| Crystal | System | Theory | Remark | Thermochemical onset at 0 K [eV] |
|---|---|---|---|---|
| the gas-phase dissociative ionization e⁻ + Mo(NtBu)2(NH2) → Mo(NtBu)2⁺ + NH2 + 2 e⁻ | - | B2GP-PLYP-D3(BJ)//ωB97X-D3(BJ) | not checked against measurements; spin-contaminated | 10.61 |
| the gas-phase dissociative ionization e⁻ + ZrCl2(NH2)2 → ZrCl(NH2)2⁺ + Cl + 2 e⁻ | - | PBE0-D3(BJ)//ωB97X-D3(BJ) | not checked against measurements | 11.45 |
| gas-phase dissociative electron attachment e⁻ + SeMe(iPr) → Se(iPr) + CH3⁻ | - | r2SCAN-D4//ωB97X-D3(BJ) | not checked against measurements | 2.59 |
| gas-phase ion-pair formation e⁻ + Ir(OMe)3 → Ir(OMe)2⁻ + OCH3⁺ (rearranged) + e⁻ | - | PBE0-D3(BJ)//ωB97X-D3(BJ) | not checked against measurements | 8.40 |
| gas-phase dissociative electron attachment e⁻ + AlH3(NEtMe2) → AlH2(NEtMe2)⁻ + H | - | PBE0-D3(BJ)//ωB97X-D3(BJ) | not checked against measurements | 3.32 |
| dissociative electron ionisation of an isolated InF3 molecule into InF2⁺, atomic fluorine and 2 outgoing electrons | - | r2SCAN-D4//ωB97X-D3(BJ) | not checked against measurements | 13.37 |
| the gas-phase dissociative electron attachment e⁻ + 1,4-C6H4(NH2)2 → C6H6N (SMILES Nc1cc[c]cc1) + NH2⁻ | parent molecule: 1,4-diaminobenzene | r2SCAN-D4//ωB97X-D3(BJ) | not checked against measurements | 3.59 |
| the gas-phase ion-pair formation e⁻ + Rh(CO)(PH3) → Rh(PH3)⁻ + CO⁺ + e⁻ | - | r2SCAN-D4//ωB97X-D3(BJ) | not checked against measurements; a ground state's spin is unsure | 15.35 |
| gas-phase dissociative electron attachment e⁻ + Si(O)HMe → Si(O)Me + H⁻ | - | ωB97M-V//ωB97X-D3(BJ) | not checked against measurements | 2.82 |
| gas-phase dissociative electron attachment e⁻ + MoO2(OMe) → MoO(OMe)⁻ + O | - | ωB97M-V//ωB97X-D3(BJ) | not checked against measurements | 5.12 |
| O⁺ fragment ion production via e⁻ + OsOF3 → OsF3 + O⁺ + 2e⁻ in the gas phase | - | PBE0-D3(BJ)//ωB97X-D3(BJ) | not checked against measurements | 19.07 |
| dissociative electron attachment to gas-phase Sc(NH2) giving NH2⁻ and Sc | - | CCSD(T)//ωB97X-D3(BJ) | not checked against measurements; spin-contaminated | 3.07 |
| gas-phase ion-pair formation e⁻ + ZrCpMe2 → ZrMe2⁺ + Cp⁻ + e⁻ | - | ωB97M-V//ωB97X-D3(BJ) | not checked against measurements | 8.96 |
| the gas-phase dissociative ionization e⁻ + FeH → Fe + H⁺ + 2 e⁻ | - | ωB97M-V//ωB97X-D3(BJ) | not checked against measurements | 15.51 |
| gas-phase dissociative ionization e⁻ + CrMe → Cr⁺ + CH3 + 2 e⁻ | - | ωB97M-V//ωB97X-D3(BJ) | not checked against measurements | 8.74 |
| the gas-phase dissociative ionization e⁻ + AlMe(AsH3) → AlMe⁺ + AsH3 + 2 e⁻ | - | r2SCAN-D4//ωB97X-D3(BJ) | not checked against measurements | 7.66 |
| the gas-phase dissociative ionization e⁻ + GaMe2(NiPr2) → GaMe2 + NiPr2⁺ (rearranged) + 2 e⁻ | - | r2SCAN-D4//ωB97X-D3(BJ) | not checked against measurements | 8.35 |
| gas-phase ion-pair formation e⁻ + PEt3 → PEt2⁻ + C2H5⁺ + e⁻ | - | r2SCAN-D4//ωB97X-D3(BJ) | not checked against measurements | 10.31 |
| gas-phase ion-pair formation e⁻ + GaMe2I → GaMe2⁺ + I⁻ + e⁻ | - | PBE0-D3(BJ)//ωB97X-D3(BJ) | not checked against measurements | 6.38 |
| dissociative electron ionisation of an isolated CoF3 molecule into CoF2⁺, atomic fluorine and 2 outgoing electrons | - | r2SCAN-D4//ωB97X-D3(BJ) | not checked against measurements | 14.20 |
| dissociative electron ionisation of an isolated InHF2 molecule into InHF⁺, atomic fluorine and 2 outgoing electrons | - | CCSD(T)//ωB97X-D3(BJ) | not checked against measurements | 12.51 |
| gas-phase dissociative ionization e⁻ + InH2(SMe) → InH2⁺ + SMe + 2 e⁻ | - | B2GP-PLYP-D3(BJ)//ωB97X-D3(BJ) | not checked against measurements | 9.77 |
| dissociative electron ionisation of an isolated RhHF2 molecule into RhF2⁺, atomic hydrogen and 2 outgoing electrons | - | r2SCAN-D4//ωB97X-D3(BJ) | not checked against measurements | 12.90 |
| dissociative electron ionisation of an isolated SiH2BrI molecule into SiHBrI⁺, atomic hydrogen and 2 outgoing electrons | - | B2GP-PLYP-D3(BJ)//ωB97X-D3(BJ) | not checked against measurements | 11.08 |
| SiH(SiH3)2 + H⁻ channel of DEA to gaseous Si3H8 | - | r2SCAN-D4//ωB97X-D3(BJ) | not checked against measurements | 2.80 |
| gas-phase dissociative ionization e⁻ + Sn(OH)(dmamp) → Sn(dmamp)⁺ + OH + 2 e⁻ | dmamp: 1-dimethylamino-2-methyl-2-propoxo | B2GP-PLYP-D3(BJ)//ωB97X-D3(BJ) | not checked against measurements | 9.41 |
| gas-phase dissociative ionization e⁻ + AlH3(NEtMe2) → AlH3 + NEtMe2⁺ + 2 e⁻ | - | ωB97M-V//ωB97X-D3(BJ) | not checked against measurements | 8.94 |
| gas-phase dissociative electron attachment e⁻ + Ge(allyl)Me3 → Ge(allyl)Me2 + CH3⁻ | - | B2GP-PLYP-D3(BJ)//ωB97X-D3(BJ) | not checked against measurements | 3.42 |
| the gas-phase dissociative electron attachment e⁻ + CHF2OCH3 → CHF2 + OCH3⁻ | parent molecule: difluoromethyl methyl ether | B2GP-PLYP-D3(BJ)//ωB97X-D3(BJ) | not checked against measurements | 2.72 |
| the gas-phase dissociative electron attachment e⁻ + ReO2Br → ReO2⁻ + Br | - | r2SCAN-D4//ωB97X-D3(BJ) | not checked against measurements | 1.93 |
| process e⁻ + Rh(PF3)2 → Rh(PF3)⁻ + PF3 (DEA, gas phase) | - | PBE0-D3(BJ)//ωB97X-D3(BJ) | not checked against measurements | 0.30 |
| gas-phase dissociative electron attachment e⁻ + AlMe2(nBu) → AlMe2 + nBu⁻ | - | B2GP-PLYP-D3(BJ)//ωB97X-D3(BJ) | not checked against measurements | 3.39 |